oxygen vacancy occupied by one hydrogen atom in amorphous InGaZnO4 (quench rate 270 K/ps) (charge -1, with H bonded to Ga at 1.67 Å, Ga at 1.73 Å, and 2.56 Å from the nearest O) was studied in r2SCAN meta-GGA (remark: a learned potential made the glass; this method's wavenumbers just missed their lab check), where its highest harmonic wavenumber of H equals 1791 cm-1 and its Bader charge of H equals -0.48 e.